First-principles data

Crystal & Symmetry & System & Method & Remark & Result \\
\hline
PdAu$_6$In$_2$ (010) surface & #12 & 4.1 Å thick film & HSE & doubtful: the cells may differ in a second way, such as a distortion that only some of them made, so their differences needn't come from the stated change & density of states within about 0.2 eV of the Fermi level 0.176 states/eV per atom \\
Ba$_2$MgAg$_3$Sn$_4$ & #115 & neutral N interstitial defect (N$_{i}$), supercell of 30 atoms & r2SCAN+SOC & - & density of states within about 0.4 eV of the Fermi level 0.403 states/eV per atom \\
TiNb$_5$Ta$_2$C$_6$ & #38 & - & r2SCAN+SOC & - & density of states within about 0.4 eV of the Fermi level 0.420 states/eV per atom \\
CoAlCl$_6$ & - & Co-site Zn (ZnCo) in a sheet, 1-in-4 replacement & GGA-PBEsol & doubtful & substitution energy -0.29 eV \\
Ca5Mg & P-6m2 & Ag substituting for Mg, 1 in 4 & r²SCAN & - & substitution energy -0.97 eV \\
Sn$_2$GeSe$_6$ & #12 & - & r2SCAN+D3(BJ) & - & mean spacing of the layers 6.215 Å \\
TlAlPo$_2$ (101) surface & #140 & 5.4 Å thick film & GGA-PBEsol & - & mean distance to the nearest neighbour 2.876 Å; distance between the film's outermost nuclei 3.485 Å; shortest distance between two atoms 2.728 Å \\
IrCo$_4$Al$_5$ & #123 & - & vdW-DF3-opt1 & - & density of states within about 0.2 eV of the Fermi level 0.445 states/eV per atom \\